First-principles data

Formula; Space group; Case; Method; Remark; Result
ZnZrPbO5; No. 2; -; PBEsol; -; formation energy per atom -1.91 eV atom⁻¹
TaIrRhIn; No. 119; -; MACE-MPA-0 (machine-learned potential); -; "Voigt–Reuss–Hill shear modulus 93.90 GPa; Young's modulus E in the Hill approximation 249.3 GPa; elastic tensor component C11 329.8 GPa; elastic tensor component C12 183.9 GPa; elastic tensor component C13 194.2 GPa; elastic tensor component C33 370.6 GPa"
YScSi; No. 129; -; vdW-DF-cx; -; cell volume per atom 22.2 Å^3/atom
AgMn2GaTe4; No. 121; -; LDA; -; max. atomic spin moment ms 3.975 Bohr magnetons
Ag2CdGeS4; No. 121; -; r2SCAN; without LO-TO splitting; top zone-centre optical mode 371 cm-1
Al4N3P; No. 6; -; LDA; -; mh* (harmonic average over directions) 0.368 mₑ
Zn6Te5S; No. 8; (001)-plane biaxial strain: +2%, cell clamped out of plane; PET-MAD-S 1.6+D3(BJ) (machine-learned potential); without LO-TO splitting; top zone-centre optical mode 270 cm-1
Rh2Sb; No. 225; -; RPA@r2SCAN; -; formation energy per atom -0.31 eV atom⁻¹